Simulation summary

formula & functional & remark & mixing enthalpy (reference states: Pt and Au, both in space group Fm$\bar{3}$m) [meV per atom] \\
\hline
L12 PtAu$_3$ & PBE & doubtful: it includes the strain energy of another functional's geometry & 39.98 \\